DFT results

r2SCAN meta-GGA run on SnGaPd6Ba2 (C2/m) finished: 46 component of the elastic stiffness tensor in Voigt notation = -9.6 GPa
r2SCAN meta-GGA run on Ag2Au3 (P-1) finished: number of 4d electrons per silver atom in filled states = 9.9, occupied Ag 4d band center relative to the Fermi level = -4.65 eV, number of 5d electrons per gold atom in filled states = 9.8, occupied Au 5d band center relative to the Fermi level = -4.31 eV